Computed values

Crystal, Symmetry, Theory, Remark, Result, experiment
YOsSi, "Pnma, No. 62", r2SCAN meta-GGA, -, volume 18 A^3/atom, -
GdI2, P2/c, r2SCAN+rVV10, -, heat of formation -1.4 eV per atom, -
EuNBr, C2/m, r2SCAN meta-GGA, -, largest local moment 6.45 μ_B; magnetization 0.00 T; magnetic energy difference ΔE = E_other − E_FM (lowest-energy other order) -37 meV per magnetic atom, -
Li2BaTiSe4, "Fddd, No. 70", DFT (PBE), -, volume 27 A^3/atom, -
double perovskite Ba2YOsO6, -, DFT (PBE), -, total magnetic moment per atom 0.0 μB/atom, -
SrMgP2Se6, "P-31c, No. 163", HSEsol, -, volume 27 A^3/atom, -
Fe3Co4B, Cmcm, DFT (PBE), -, mass density 8.20 g/cm³; formation energy with respect to competing phases 53 meV/atom; cohesive energy 5.23 eV per atom; density of states at the Fermi level 0.78 per eV per atom, -
GaCl, "Fm-3m, No. 225", DFT (PBE), -, heat of formation -0.7 eV per atom, -
Co2Mn3CrO8, R-3m, r2SCAN meta-GGA, -, largest local moment 3.49 μ_B; magnetization 0.72 T; absolute spin polarisation at the Fermi level 100 %; magnetic energy difference ΔE = E_other − E_FM (lowest-energy other order) -154 meV per magnetic atom, -
CuPd2VS4, P-42m, r2SCAN meta-GGA, -, volume 22 A^3/atom, -
hexagonal Rb3Bi, -, r2SCAN+rVV10, -, B_0 11 GPa, -
Li2CuO2, Immm, r2SCAN meta-GGA, -, mass density 3.75 g/cm³; cohesive energy 4.10 eV per atom, "density 3.68 g/cm³ (single crystal, X-ray diffraction)"
KAl(SO4)2, "P-3, No. 147", r2SCAN meta-GGA, -, heat of formation -2.1 eV per atom, -
PbSe, "P63/mmc, No. 194", r2SCAN+rVV10, -, heat of formation -0.5 eV per atom, PbSe (Fm-3m): formation enthalpy -102.9 kJ/mol (298 K)
Cs2RuCl4F2, "I4/mmm, No. 139", r2SCAN+rVV10, the magnetic order is undecided, total magnetic moment per atom 0.0 μB/atom, -
GeNBr, "Pca21, No. 29", HSE06 hybrid DFT, -, total magnetic moment per atom 0.0 μB/atom, -